Sr2Te5Cl2 (Cmcm) / r2SCAN+rVV10 / atomic volume 30.8 Å³/atom
LiAl3O4(OH)2 (R3m) / r2SCAN meta-GGA / atomic volume 7.8 Å³/atom
TiTaO4 (F222) / r2SCAN+U / atomic volume 12.6 Å³/atom
Ge3TeSe2 (P3m1) / r2SCAN+rVV10 / atomic volume 24.3 Å³/atom
Sn2GeS6 (P-31m) / HSE06+D3 / atomic volume 20.9 Å³/atom
Ba3C4N2 (P21/c) / r2SCAN meta-GGA / atomic volume 19.8 Å³/atom
CuPo (P-3m1) / r2SCAN meta-GGA / atomic volume 26.4 Å³/atom
Cu2CdGeTe3S (Cm) / r2SCAN+rVV10 / atomic volume 25.8 Å³/atom